DFT results

[DD-RSH-CAM] 2H-molybdenum(IV) sulfide, Ti substitutional on Mo (TiMo) (remark: less sure for a partly filled d or f shell; this method missed its lab check): (1−/2−) charge transition level below the CBM = 0.55 eV
[HSE06] self-trapped holes (a peroxide at charge +2) in amorphous Ga-Zn oxide (Ga:Zn = 1:1), on atoms within a few Å of an O site at the top of the valence band, originally bonded to Ga at 1.99 Å, Zn at 2.00 Å, Zn at 2.04 Å, Ga at 2.05 Å (remark: a learned potential made the glass; not checked against measurements, and a related check on crystals missed; one site in one model): (2+/0) charge transition level below the CBM = 2.00 eV, (2+/0) charge transition level above the VBM = 0.83 eV